(100)-oriented NaNpCO5 surface (space group Pmn21), thickness t = 4.9 Å by HSE06 -> calculated energy band gap 3.58 eV
HfZr2Cu (space group P4/mmm), Ta substituting for Hf, 1 in 8 by r²SCAN-L (remark: doubtful: it includes the strain energy of another functional's geometry) -> energy of substitution 0.37 eV
(100)-oriented intermetallic U2Ni2Sn surface (space group P4/mbm), thickness t = 6.7 Å by LDA -> E_vac − EF 3.71 eV
CaCuO2 (calcium copper oxide) (space group P4/mmm), La_{Ca} center, 1 of 8 replaced by PBEsol+DMFT -> long-time d-shell moment in the paramagnet (maximum over sites) 0.124 Bohr magnetons, instantaneous d-shell moment (maximum over sites) 0.715 Bohr magnetons
MgV2P2O10 (space group C2/m), Fe_{V} center, 1 of 6 replaced by r2SCAN -> M_tot per cell 9 Bohr magnetons, largest atomic spin magnetic moment 3.289 Bohr magnetons
TiNb3B4 (titanium niobium boride) (space group Pmm2), Ga_{B} center (site 4 of 4), 1 of 16 replaced by PBEsol -> energy of substitution 2.20 eV
CaGeO3 wollastonite, Au_{Ge} center (site 2 of 3), 1 of 6 replaced by r²SCAN+rVV10 -> M_tot per cell 1 Bohr magnetons, largest atomic spin magnetic moment 0.493 Bohr magnetons
TiGe3O8 (space group P2/m) by HSE06 -> calculated largest energy gap near the Fermi level 3.099 eV, calculated highest occupied to lowest unoccupied eigenvalue gap 3.099 eV